HSE06 with spin-orbit coupling predicts that Ag₂Bi₂WO₇ [No. 9] has a spin splitting at the conduction edge in HSE06 of 90 meV, a linear coefficient of the conduction edge's spin splitting in HSE06 of 0.27 eV Å, a share of Rashba's pattern in the conduction edge's spins in HSE06 of 40 %, a share of the conduction edge's spins on one axis in HSE06 of 67 %, an overall share of the conduction edge's spins on one axis in HSE06 of 52 % and a valley splitting of the valence edge in HSE06 of 0.000 meV. DFT-HSE06 predicts that CaOs3PtSb12 [R-3] has a computed band gap of 0.43 eV. DFT-HSE06 predicts that LaCoO₃ [No. 167] (wavelength: 193) has a refractive index at 193 nm on HSE06's bands of 2.47 and a birefringence at 193 nm on HSE06's bands of 0.055. DFT-PBEsol gives Rb₃P₆N₁₁ [No. 213] a computed band gap of 4.00 eV. B3LYP predicts that Li₂Ti₃Pt₂CuAl₃ [No. 44] has a computed band gap with spin-orbit coupling of 1.14 eV and an energy above competing phases of 50 meV/atom. a switching path (energies and Berry phases in r2SCAN) predicts that BaPb₁₄Ti₁₆SnO₄₈ [No. 25] has an ideal switching field of 5.2 MV/cm. DFT-HSE06 gives 2H-CuAlO2 [P63/mmc] a computed least direct gap of 3.94 eV. DFT-PBEsol predicts that La₃Al [No. 221] has a logarithmic mean energy of the phonons that couple of 7.4 meV, a London penetration depth without defects of 72 nm, a coherence length without defects of 16 nm, a spread of the superconducting gap over the Fermi surface of 20 % and a product of λ and the phonons' mean square energy of 124 meV². Boltzmann equation in PET-MAD, on a structure that the potential relaxed and DFT didn't predicts that AgBiSe₂ [No. 227] (temperature: 300) has a mean width of the phonons, as a share of their frequency, at 300 K by the Boltzmann equation in a learned potential of 20.49 %. Boltzmann equation in PET-MAD, on a structure that the potential relaxed and DFT didn't predicts that Cs4GaAlBi4 [Pnma] (temperature: 300) has a mean lattice thermal conductivity at 300 K by the Boltzmann equation in a learned potential of 0.21 W/(m K), a lattice thermal conductivity in its best direction at 300 K by the Boltzmann equation in a learned potential of 0.24 W/(m K), a lattice thermal conductivity in its worst direction at 300 K by the Boltzmann equation in a learned potential of 0.19 W/(m K), a ratio of the best direction's lattice thermal conductivity to the worst's at 300 K by the Boltzmann equation in a learned potential of 1.25, a mean lattice thermal conductivity with one isotope of each element at 300 K by the Boltzmann equation in a learned potential of 0.22 W/(m K) and a mean width of the phonons, as a share of their frequency, at 300 K by the Boltzmann equation in a learned potential of 4.31 %. DFT-r2SCAN gives Mg₃AlB₆O [No. 160] a formation energy of -0.66 eV/atom. r2SCAN+rVV10 gives Cs₂HgSiTe₄ [No. 15] a density of 5.16 g/cm³, an energy above competing phases of -4 meV/atom and a cohesive energy of 2.83 eV/atom. GW (G0W0 from r2SCAN) gives NaPrSnSe₃ [No. 156] (start: r²SCAN) (remark: 4f levels left out) a computed band gap of 2.18 eV. DFT-r2SCAN gives Mg₃Cd₅SbN [No. 99] (wavelength: 800, thickness: 10) a least plasma energy over polarisations of 0.31 eV and a ratio of the second-greatest to the greatest of the three principal plasma energies of 1. DFT-r2SCAN gives Hf₈Tl₃PbC₄ [No. 166] a shear modulus of 80 GPa and a Young's modulus of 201 GPa. r2SCAN+rVV10 predicts that Ba4Bi3F4 [I4/mmm] has a net magnetic moment of 0.03 μB/atom. DFT-r2SCAN predicts that Ra₃GaN₃ [No. 62] has a volume of 25.1 Å³/atom. DFT-r2SCAN gives In₅S₇ [No. 12] a plasma frequency along a of 1.43 eV, a plasma frequency along b of 3.50 eV and a plasma frequency along c of 0.50 eV. r2SCAN+rVV10 predicts that SnP₂S₆ [No. 146] has a lattice thermal conductivity in its best direction at 300 K by the Boltzmann equation in r2SCAN of 7.57 W/(m K). r2SCAN+rVV10 gives Tl₂BaSnTe₄ [No. 40] a net magnetic moment of 0.00 μB/atom. r2SCAN+rVV10 gives Na₄AgAu [No. 124] a ratio of the second-greatest to the greatest of the three principal plasma energies of 0.56, a share of sunlight that a flat surface absorbs of 21 %, a transmittance of daylight through a film 10 nm thick of 61 %, a plasmonic quality −ε1/ε2 at 633 nm of 2.54, a reflectance at 633 nm of 79 % and a contrast of the reflectance between polarisations at 633 nm of 25 points. r2SCAN+D4, for the best-conducting or the mean polarisation gives 1T-TiSe2 [P-3m1] (wavelength: 700, thickness: 10) (remark: above a zero of ε1 at 0.35 eV that is too damped to count) an energy of the lowest plasmon for the best-conducting or the mean polarisation of 6.97 eV. strained cells' stresses (r2SCAN+rVV10) predicts that In2Al2GeTe4 [C2] (temperature: 600, carriers: electrons, doping: 19) has a longitudinal modulus, as AMSET was given it of 62 GPa. DFT-HSE06 gives Ga7Te10 [R32] a computed least direct gap of 1.62 eV. DFT-r2SCAN predicts that the (105) CsZn₂Sb₂ surface [No. 139] has a work function of 3.52 eV. DFT-r2SCAN gives Hf₂N₂Cl [No. 164] a least plasma energy over polarisations of 1.56 eV, a ratio of the second-greatest to the greatest of the three principal plasma energies of 1, a share of sunlight that a flat surface absorbs of 57 %, a transmittance of daylight through a film 10 nm thick of 86 %, a plasmonic quality −ε1/ε2 at 633 nm of 0.00 and a reflectance at 633 nm of 32 %. DFT-r2SCAN gives the (012) GaSI₇ surface [No. 7] a surface energy of 0.06 J/m2. AMSET without the carriers' screening of phonons (r2SCAN's bands fitted to HSE06's, with spin-orbit coupling) predicts that BaNiC₂ [No. 76] (temperature: 600, bands: hse06, carriers: holes, doping: 19) has a mobility of holes at 600 K by AMSET of 4 cm²/(V s), a mobility of holes at 600 K by AMSET along the second-best axis of 3 cm²/(V s), a share of polar phonons in the pure crystal's scattering of holes at 600 K of 96 %, a rate at which polar phonons scatter holes in the pure crystal at 600 K of 166.5 per ps, a mobility with 10¹⁹ holes per cm³ at 600 K by AMSET of 4 cm²/(V s) and a conductivity with 10¹⁹ holes per cm³ at 600 K by AMSET of 6 S/cm. r2SCAN+rVV10 predicts that rhombohedral GeTe has a lattice thermal conductivity along a at 300 K by the Boltzmann equation in r2SCAN of 4.61 W/(m K), a lattice thermal conductivity along b at 300 K by the Boltzmann equation in r2SCAN of 4.61 W/(m K), a lattice thermal conductivity along c at 300 K by the Boltzmann equation in r2SCAN of 2.77 W/(m K), a free path beyond which half of the heat is carried at 300 K by the Boltzmann equation in r2SCAN of 14.0 nm, a mean lattice thermal conductivity with one isotope of each element at 300 K by the Boltzmann equation in r2SCAN of 4.10 W/(m K) and a share of the heat-carrying phonons' scattering that is by four-phonon collisions at 300 K by the Boltzmann equation in r2SCAN of 14.8 %. When GeTe (R3m) is measured, the thermal conductivity is 7 W/(m K) (300 K) and the thermal conductivity is 8 W/(m K) (rhombohedral, 300 K, total, p-type with high carrier concentration). DD-r2SCANH predicts that cristobalite-type BPO₄ [No. 82] has an excess of the least direct gap over the band gap by DD-r2SCANH of 0.34 eV. a learned potential, quasi-harmonic to first order, on a structure that the potential relaxed and DFT didn't gives Gd₃Co₈ [No. 229] a thermal expansion along c at 300 K by a learned potential of 10.9 10⁻⁶/K. r2SCAN+U gives CuBO₂ [No. 119] a bulk modulus of 218 GPa.